{"compound": "Si-O bond breaking by H2O, with assistance from HF, in the water-solvated SiF3-OSiH3 cluster model of SiO2", "system": "3 further explicit waters, etchant at 1 mol/L, associative path", "method": "r²SCAN-D4/SMD//B3LYP-D4", "remark": "this method missed its lab check; the change with temperature is unreliable; another of the molecules may react from a side branch more easily", "log10 of the pseudo-first-order Eyring rate constant per bond in s⁻¹ at 80 °C and 1 mol/L etchant": 6.1}
{"compound": "GaSb", "space_group": "F-43m", "system": "in shear on (001) along [110], other stresses relaxed", "method": "r2SCAN", "deformation energy (1.4% strain in shear) [meV/atom]": 0.8, "deformation energy (3.5% strain in shear) [meV/atom]": 4.8, "deformation energy (7% strain in shear) [meV/atom]": 19.0, "deformation energy (10.5% strain in shear) [meV/atom]": 42.0, "deformation energy (14% strain in shear) [meV/atom]": 73.0, "deformation energy (17.5% strain in shear) [meV/atom]": 110.3}
{"compound": "reaction Co(iPr-dad)2(g) + 2 SiH4(g) → CoSi2(s) + 4 CH3CCH(g) + 4 HCN(g) + 10 H2(g)", "system": "iPr-dad: 1,4-diisopropyl-1,4-diazabutadiene", "method": "RPBE//rev-vdW-DF2", "remark": "this method missed its lab check, putting depositions too far uphill", "ΔE_rxn (electronic) [eV]": 11.80, "Gibbs reaction energy at 200 °C, all gases at 1 bar each [eV]": -0.75, "Gibbs reaction energy at 300 °C, all gases at 1 bar each [eV]": -2.93, "Gibbs reaction energy at 400 °C, all gases at 1 bar each [eV]": -5.13}
{"compound": "wurtzite GaN", "space_group": "P63mc", "system": "interstitial Ir, charge +3, atom: Ir with 6 N at 2.17 to 2.22 Å and 6 Ga at 2.33 to 2.78 Å, part of the defect", "method": "PBEsol ΔSCF on r²SCAN geometries", "remark": "such values missed their lab check, which had only other elements; the frozen core may make Ir's shifts too large", "Ir 4f XPS chemical shift vs. interstitial Ir (q = +1) [eV]": 2.14}